diamond cubic Si, In–vacancy defect pair (InSi–VSi), charge -2, spin 1/2, about C2h symmetry, nucleus: Si with 4 Si at 2.36 to 2.38 Å, 3.94 Å from the atom with the most spin, mean of 4 alike
functional: hybrid DFT (HSE06)
remark: the isotropic part lacks core polarization
²⁹Si isotropic hf coupling (A<sub>xx</sub> + A<sub>yy</sub> + A<sub>zz</sub>)/3: -9.49 MHz
axial component b of the ²⁹Si hyperfine tensor (A∥ = a + 2b): -1.44 MHz

4H-SiC (P6<sub>3</sub>mc, #186), As–vacancy defect pair (AsSi–VC), 4H polytype, charge 0, spin 1/2, on the hexagonal site of Si and the quasi-cubic site of C, about Cs symmetry, nucleus: Si with 4 C at 1.88 to 1.90 Å, 3.06 Å from the atom with the most spin, mean of 2 alike
functional: hybrid DFT (HSE06)
remark: the isotropic part lacks core polarization
²⁹Si isotropic hf coupling (A<sub>xx</sub> + A<sub>yy</sub> + A<sub>zz</sub>)/3: -28.2 MHz
axial component b of the ²⁹Si hyperfine tensor (A∥ = a + 2b): -2.84 MHz

beta-Si<sub>3</sub>N<sub>4</sub> (P6<sub>3</sub>/m, #176), vacancy–vacancy defect pair (VN–VSi), charge 0, spin 1/2, on the N site with 3 Si at a mean 1.73 Å, about Cs symmetry, nucleus: Si with 4 N at 1.70 to 1.77 Å, 3.41 Å from the atom with the most spin, mean of 2 alike
functional: PBEsol on HSE06 geometries
remark: the isotropic part lacks core polarization
²⁹Si isotropic hf coupling (A<sub>xx</sub> + A<sub>yy</sub> + A<sub>zz</sub>)/3: 2.18 MHz
axial component b of the ²⁹Si hyperfine tensor (A∥ = a + 2b): -0.29 MHz

low quartz (SiO<sub>2</sub>), Sn–F defect pair (Sn<sub>Si</sub>–F<sub>i</sub>), charge 0, spin 1/2, about C1 symmetry, nucleus: Si with 4 O at 1.59 to 1.68 Å, 1.68 Å from the atom with the most spin
functional: r2SCAN on HSE06 geometries
remark: HSE06, which gave the structure, may spread the hole too far; the isotropic part lacks core polarization
²⁹Si isotropic hf coupling (A<sub>xx</sub> + A<sub>yy</sub> + A<sub>zz</sub>)/3: 24.9 MHz
axial component b of the ²⁹Si hyperfine tensor (A∥ = a + 2b): -0.53 MHz